Simulation summary

| compound | space group | system | theory | remark | result |
|---|---|---|---|---|---|
| rutile germanium dioxide | - | Ru dopant on a Ge site (Ru_Ge), net magnetization 3 μB (q = +1), 2 μB (q = 0) | r²SCAN | such values missed their lab check | PL band width W(0 K) for electron capture by the +1 state 0.52 eV |
| m-zirconia | - | Pd dopant on a Zr site (Pd_Zr), net magnetization 0 μB (q = 0), 1 μB (q = -1) | r²SCAN | such values missed their lab check | PL band width W(0 K) for electron capture by the 0 state 0.57 eV |
| beta-Ga2O3 | C2/m | F on O's site next to a vacancy of Ga, on the Ga site with 4 O neighbours at a mean 1.84 Å and the O site with 3 Ga neighbours at a mean 1.91 Å, net spin 1 μB at charge -1 and 0 μB at charge -2, in a metastable form at charge -2 | HSE06 | the host also self-traps holes; such values missed their lab check | emission FWHM at 0 K for hole capture in charge state -2 0.54 eV |
| sapphire (alumina) | - | La dopant on an Al site (La_Al), net magnetization 2 μB (q = +2), 1 μB (q = +1) | DD-r²SCAN | such values missed their lab check | PL band width W(0 K) for electron capture by the +2 state 0.81 eV |
| cubic boron nitride | - | H interstitial (H_i), μ_tot(q = 0) = 1 μB, μ_tot(q = -1) = 0 μB, q = -1 in a metastable atomic configuration | r²SCAN | such values missed their lab check | emission FWHM at 0 K for hole capture in charge state -1 0.78 eV |
| beta-Si3N4 | P63/m | interstitial Ta, net spin 3 μB at charge +2 and 2 μB at charge +1 | HSE06 | such values missed their lab check | PL band width W(0 K) for electron capture by the +2 state 0.50 eV; emission FWHM at 0 K for hole capture in charge state +1 0.55 eV |
| diamond cubic silicon | - | Ge-N pair (Ge_Si–N_i), μ_tot(q = 0) = 1 μB, μ_tot(q = -1) = 0 μB, q = 0 in a metastable atomic configuration | HSE06 | such values missed their lab check | PL band width W(0 K) for electron capture by the 0 state 0.10 eV; emission FWHM at 0 K for hole capture in charge state -1 0.07 eV |
| wurtzite gallium nitride | - | Ca-P pair (Ca_Ga–P_N), μ_tot(q = +3) = 0 μB, μ_tot(q = +2) = 1 μB, q = +3 in a metastable atomic configuration | HISS | it has rearranged away from the named sites; one charge is never the lowest (negative U); the same atoms are lower as another defect; such values missed their lab check | PL band width W(0 K) for electron capture by the +3 state 0.42 eV |
| cubic yttrium oxide | Ia-3, #206 | Cu dopant on an Y site (Cu_Y), Y site with O coordination number 6 and average bond distance 2.28 Å, supercell moment 2 μB for charge 0, 1 μB for charge -1, metastable atomic arrangement for charge 0 | DD-r²SCAN | the host also self-traps holes; such values missed their lab check | emission FWHM at 0 K for hole capture in charge state -1 0.50 eV |
| 4H-silicon carbide | - | Be-Mg pair (Be_Si–Mg_Si), Si(k) and Si(k) sites, total magnetization 0 μ_B (q = -2) and 1 μ_B (q = -3), metastable structure at q = -3 | DD-r²SCAN | the spin is unsure; the pair isn't bound at some charges; such values missed their lab check | PL band width W(0 K) for electron capture by the -2 state 0.40 eV; emission FWHM at 0 K for hole capture in charge state -3 0.35 eV |
| sinoite (disilicon dinitride oxide) | - | Ti dopant on a Si site (Ti_Si), net magnetization 1 μB (q = -1), 2 μB (q = -2) | DD-r²SCAN | one charge is never the lowest (negative U); such values missed their lab check | emission FWHM at 0 K for hole capture in charge state -2 0.61 eV |
| tetragonal rutile tin dioxide | - | Ir dopant on a Sn site (Ir_Sn), net magnetization 1 μB (q = +2), 2 μB (q = +1) | HISS | such values missed their lab check | PL band width W(0 K) for electron capture by the +2 state 0.53 eV |
| monoclinic HfO2 | P21/c | C on O's site next to a vacancy of O, on the O site with 4 Hf neighbours at a mean 2.20 Å and the O site with 3 Hf neighbours at a mean 2.08 Å, net spin 0 μB at charge +2 and 1 μB at charge +1, in a metastable form at charge +1 | r²SCAN | it has rearranged away from the named sites; one charge is never the lowest (negative U); one vibration describes it poorly; the host also self-traps holes; such values missed their lab check | emission FWHM at 0 K for hole capture in charge state +1 0.48 eV |
| w-aluminum nitride | - | Ti-H pair (Ti_Al–H_i), μ_tot(q = +2) = 0 μB, μ_tot(q = +1) = 1 μB, q = +1 in a metastable atomic configuration | HSE06 | one charge is never the lowest (negative U); the pair isn't bound at some charges; such values missed their lab check | PL band width W(0 K) for electron capture by the +2 state 0.60 eV; emission FWHM at 0 K for hole capture in charge state +1 0.60 eV |
| HfZrO4 | Pc | Sc on Hf's site next to a vacancy of O, on the O site with 2 Hf + 2 Zr neighbours at a mean 2.19 Å, net spin 1 μB at charge -2 and 0 μB at charge -3, in a metastable form at charge -3 | HSE06 | the pair isn't bound at some charges; the host also self-traps holes; such values missed their lab check | emission FWHM at 0 K for hole capture in charge state -3 0.47 eV |
| B4 zinc oxide | - | In-vacancy pair (In_Zn–Vac_Zn), net magnetization 2 μB (q = +1), 1 μB (q = 0) | r²SCAN | one charge would lose its carrier to a band; depends on the cell's size; such values missed their lab check | PL band width W(0 K) for electron capture by the +1 state 0.29 eV |
| zinc-blende Si0.5Ge0.5 | - | Ag dopant on a Si site (Ag_Si), chemically ordered alloy, total spin moment of 2 μ_B in the -1 charge state and 1 μ_B in the -2 charge state | HSE06 | the spin is unsure; such values missed their lab check | emission FWHM at 0 K for hole capture in charge state -2 0.09 eV |
| zinc-blende indium phosphide | - | W dopant on an In site (W_In), net magnetization 2 μB (q = +1), 1 μB (q = 0) | r²SCAN | such values missed their lab check | emission FWHM at 0 K for hole capture in charge state 0 0.11 eV |
| alpha-quartz SiO2 | P3221 | Mg on Si's site next to P on Si's site, net spin 1 μB at charge +2 and 0 μB at charge +1 | DD-r²SCAN | it has rearranged away from the named sites; such values missed their lab check | PL band width W(0 K) for electron capture by the +2 state 0.67 eV |
| bixbyite In2O3 | Ia-3 | Mn on In's site, on the In site with 6 O neighbours at a mean 2.18 Å, net spin 3 μB at charge +1 and 4 μB at charge 0, in a metastable form at charge 0 | r²SCAN | one charge would lose its carrier to a band; the host also self-traps holes; such values missed their lab check | emission FWHM at 0 K for hole capture in charge state 0 0.48 eV |